First-principles data

VSbO5 (Cc) by r2SCAN, harmonic => softest optical mode frequency at the Γ point (r2SCAN, negative for an unstable mode) 50 cm-1, highest q = 0 phonon frequency from the analytic part of the r2SCAN dynamical matrix 1070 cm-1, softest cell-doubling zone-boundary phonon in r2SCAN (imaginary frequencies given as negative) 18 cm-1, frequency of the most unstable phonon mode from r2SCAN (negative, or 0 if all modes are stable) 0 cm-1, maximum phonon frequency (r2SCAN) 1073 cm-1, average phonon frequency (r2SCAN) 395 cm-1
YScO4 (Cm) by r2SCAN => calculated bandgap 4.10 eV
scandium indium carbide (Sc2InC) (P63/mmc), (10-11)-oriented surface by r2SCAN => specific surface energy 1.31 J/m^2
intermetallic Pd3Ag (Cmmm) by r2SCAN => Fermi velocity (RMS average) 4.73 10⁵ m/s, unscreened plasma frequency along a 6.04 eV, plasma frequency ω_p along b 5.83 eV, plasma energy along the c direction 6.61 eV
CdCaSi2P4 (I-4) by HSE06 => calculated bandgap 1.58 eV
GaSi2P (R3m) by a model fitted to full electron-phonon transport (PBEsol, on bands fitted to HSE06's, with spin-orbit coupling) (remark: not converged) => maximum p-type power factor (direction-averaged, from a model fitted to full matrix elements) 30 μW/(cm K²)
Mg2CdZn2Te5 (I-4m2), (100) surface by r2SCAN+rVV10 => specific surface energy 0.43 J/m^2
CdIn2SnP4 (I-42m) by r2SCAN+rVV10 => E_form -0.26 eV/atom